DFT results

r²SCAN + Kubo-Greenwood on PBEsol geometries predicts that randomly placed Zr atoms on Al sites in CuAl2 (space group I4/mcm) (2.9 per 100 lattice sites, or 4% of the Al sites, atoms at rest, averaged over directions) (remark: many defects may have changed form on relaxing) has a ρ_0 of 31.8 uOhm cm and a residual resistivity per unit defect concentration of 11 μΩ cm per % of sites.
r²SCAN + Kubo-Greenwood on PBEsol geometries gives a random distribution of Mo on the Al sublattice of cubic Al (space group Fm3̄m, No. 225) (2.9 per 100 lattice sites, atoms at rest, averaged over directions) a ρ_0 of 21.6 uOhm cm and a residual resistivity per unit defect concentration of 7.5 μΩ cm per % of sites.
PBEsol + Kubo-Greenwood predicts that a random distribution of Ti on the Sc sublattice of cubic Al₃Sc (space group Pm3̄m, No. 221) (5.8 per 100 lattice sites, or 23% of the Sc sites, atoms at rest, averaged over directions) (remark: the extrapolation to zero broadening is over 20% unsure) has a ρ_0 of 9.5 uOhm cm and a residual resistivity per unit defect concentration of 1.6 μΩ cm per % of sites.
LDA + Kubo-Greenwood on PBEsol geometries predicts that randomly placed Rh atoms on Mo sites in Mo (space group Im-3m) (3.0 per 100 lattice sites, atoms at rest, averaged over directions) has a ρ_0 of 15.6 uOhm cm and a residual resistivity per unit defect concentration of 5.2 μΩ cm per % of sites.